We ran r²SCAN+rVV10 on an unsupported 11-cation-layer slab model of the rutile (P42/mnm) SnO2 (001) surface (without adsorbed species) (remark: this method missed its lab check) and found that its cation interlayer relaxation Δd_1,2 vs. bulk (counted from the surface inward, top and bottom averaged) is -20.2 %, its cation interlayer relaxation Δd_2,3 vs. bulk (counted from the surface inward, top and bottom averaged) is 12.4 %, its cation interlayer relaxation Δd_3,4 vs. bulk (counted from the surface inward, top and bottom averaged) is -6.2 %, its cation interlayer relaxation Δd_4,5 vs. bulk (counted from the surface inward, top and bottom averaged) is 3.3 % and its cation interlayer relaxation Δd_5,6 vs. bulk (counted from the surface inward, top and bottom averaged) is -0.8 %. We ran r²SCAN+rVV10 on a (001)-oriented ferroelectric PbTiO3 film (P4mm) sandwiched between short-circuited TiN(001) electrodes (17 cation planes thick, ending in TiO2, rock-salt TiN strained to fit the film, abrupt single-domain model, at the interface that the polarization points toward) (remark: not checked against measurements; the electrode is strained by up to 8.1%) and found that its number of film-to-electrode Ti–Ti contacts, normalised by interface area is 26.6 per nm², its shortest Ti(film)–Ti(electrode) distance is 2.76 Å and its mean Ti–Ti contact length across the film/electrode interface is 2.76 Å. We ran harmonic transition-state theory on rev-vdW-DF2 on the reaction SiBr* + H* → HBr* + Si* on Si-terminated hexagonal MoSi2(10-11) (remark: this method missed its lab check on barriers) and found that its log10 of the site-normalized forward rate constant in s⁻¹ at unit coverages, 200 °C is -5.3, its log10 of the site-normalized forward rate constant in s⁻¹ at unit coverages, 300 °C is -2.0, its log10 of the site-normalized forward rate constant in s⁻¹ at unit coverages, 400 °C is 0.2 and its lg(k_rev/s⁻¹) at 300 °C, site-normalised, unit coverages is 8.6. We ran PBEsol on HSE06 geometries on copper at the zirconium position in monoclinic ZrO2 (spin-3/2 center with charge +2 and roughly C1 symmetry) (remark: a lower, rearranged state exists; the ground state is unsure) and found that its total spin population on the Cu atoms is 0.06 electrons, its total spin population on the O atoms is 3.05 electrons and its total spin population on the Zr atoms is -0.11 electrons. We ran HSE06 on r²SCAN geometries on an In atom (neighbours O at 2.10, 2.12, 2.12, 2.23, 2.28 and 2.46 Å; nearest metal Ga at 2.93 Å; 5.3 Å from the defect) at an O vacancy (charge +1; the missing O was bonded to 2 In and 1 Ga; nearest metals In at 1.7 Å, In at 2.1 Å, Ga at 2.1 Å, Ga at 3.2 Å and Zn at 3.4 Å) in amorphous In-Ga-Zn oxide (In:Ga:Zn = 2:1:2) (remark: a learned potential made the glass; it may ionize in a larger cell; this form is never the stable one in HSE06) and found that its Ns↑ − Ns↓ in the atom's PAW sphere is 0.003 electrons, its p contribution to the atom's net spin in its projector augmented-wave (PAW) sphere is 0.001 electrons and its spin-up minus spin-down d occupation in the atom's PAW sphere is 0.001 electrons. We ran LC-ωPBE-D3(BJ)/SMD//B3LYP-D4 with no outer waters and a literature proton hydration energy on the reaction [SeO2(OH)2](aq) ⇌ [SeO3(OH)]⁻(aq) + H⁺(aq) (remark: the same calculation in ωB97M-V/SMD missed its lab check; the method's mean absolute error on like measurements is 4.1 log units) and found that its negative base-10 logarithm of the acid dissociation constant at 25 °C is -4.9. When a C atom (in C2H5; bonded to 2 H and C, and to Si of the surface) of reacted AlEt3 (split into C4H10Al (on O) and C2H5 (on Si)) on amorphous SiO2 with 4.1 OH per nm² (coverage 0.69 per nm²) is calculated with r²SCAN on r²SCAN+rVV10 geometries (remark: one small patch, and a learned potential made the glass; the surface is metastable, as it has a lower form; other products may be lower), the Bader atomic charge q(C) in the electronic ground state is -0.74 e, the C Bader charge (core-hole state, incl. hole charge) is -1.42 e and the screening electrons gained by the adsorbate with the core hole (Bader count, which overstates charge transfer) is 0.23. We ran dielectric-dependent range-separated hybrid r²SCAN on an adatom of Au on free-standing monolayer WS2 (2H) under 2% biaxial compression (remark: such values missed their lab check) and found that its trap level Et − Ev (+/0) is 0.63 eV, its trap depth Ec − Et (+/0) is 2.49 eV, its (+1/0) transition level referenced to vacuum is -5.73 eV, its trap level Et − Ev (0/-) is 2.48 eV, its trap depth Ec − Et (0/-) is 0.65 eV and its (0/-1) transition level referenced to vacuum is -3.88 eV. We ran PBE0-D3(BJ)//ωB97X-D3(BJ) on dissociative ionization of gaseous MoH5 by electron impact to give rearranged MoH4⁺, neutral H and 2 outgoing electrons (remark: not checked against measurements) and found that its thermochemical threshold Eth(0 K) is 9.94 eV. When gaseous Rh(O2CH)2 (name: bis(formato)rhodium) is calculated with ωB97M-V//ωB97X-D3(BJ) (remark: not checked against measurements; a ground state's spin is unsure), the adiabatic IE is 9.33 eV. We ran r²SCAN ΔSCF on r²SCAN+rVV10 geometries on a surface Hf atom (bonded to 6 O, and to N of the adsorbate; 3.0 Å below the adsorbate-free surface's top heavy atom) beside reacted Sn(NMe2)4 (turned into C8H25N4Sn (with H from the slab, on Hf and O)) on HfO2 (amorphous, 6.7 surface OH per nm²) (coverage = 0.84/nm2) (remark: its lab check passed, but had no case like this; one small patch, and a learned potential made the glass; other products may be lower; less sure for a transition metal in a compound) and found that its EB(Hf 4f7/2) − EB(substrate Hf 4f7/2) is 0.40 eV, its Hf 4f7/2 initial-state shift vs. the substrate line is 0.41 eV and its core-hole screening contribution to the Hf 4f7/2 BE shift relative to the substrate signal is -0.01 eV. We ran rev-vdW-DF2 on the reaction Ir(acac)(CO)* → Ir(acac)* + CO* on Si-terminated IrSi(011) (axes b < a < c) (acac: acetylacetonate) (remark: the barrier may be far too high, as the path may not begin at the reactant's lowest pose) and found that its dTS(Ir-C), breaking bond is 2.62 Å, its magnitude of the TS imaginary frequency with the slab atoms held fixed is 118 1/cm, its Bader charge on the adsorbate in the transition state (net) is -1.35 e and its change in forward activation energy on including zero-point energy is -0.04 eV. When the gas-phase reaction AlH(CH3)2 → Al(CH2)(CH3) + H2 is calculated with RPBE//PBE0-D3(BJ) (remark: the same calculation in ωB97M-V missed its lab check on main-group barriers), the activation enthalpy at 298 K (one step) is 260.3 kJ/mol. When an O atom (bonded to 1 In, 1 Ga and 1 Zn at 1.79 to 2.07 Å) in amorphous InGaZnO4 generated with a cooling rate of 270 K/ps (melt-quench model no. 4, without defects) is calculated with r²SCAN (remark: such values missed their lab check; a learned potential made the glass), the ¹⁷O quadrupolar coupling constant C_Q is 5.86 MHz and the EFG asymmetry parameter η is 0.63. We ran r²SCAN+rVV10 on aluminum-doped ZrO2 in the polar Pca2_1 phase, Al on 6.25% of cation sites with compensating V_O on 1.56% of O sites (epitaxially strained to the (111) plane of the polar phase at 0% biaxial strain, in its own lowest-energy orientation, single Zr30Al2O63 SQS) and found that its average Bader charge of Al is 2.59 e, its average Bader charge of Zr is 2.69 e and its average Bader charge of O is -1.36 e. We ran HSE06 (partly with r²SCAN force constants) + T-matrix and Boltzmann transport on chlorine at the oxygen position in monoclinic Ga2O3 (O position with three nearest neighbors, two of them octahedral Ga, defect charge +1, 1E20 defects/cc, scattering by mobile carriers not included) (remark: the same calculation in r2SCAN missed its lab check on dopants that give free carriers; the defect's scattering is probably a little low) and found that its mean defect-induced phonon scattering rate at 1.5 THz is 1.1 ns⁻¹, its mean defect-induced phonon scattering rate at 2 THz is 5.8 ns⁻¹, its mean defect-induced phonon scattering rate at 3 THz is 40 ns⁻¹, its mean defect-induced phonon scattering rate at 4 THz is 62 ns⁻¹ and its mean defect-induced phonon scattering rate at 6 THz is 68 ns⁻¹.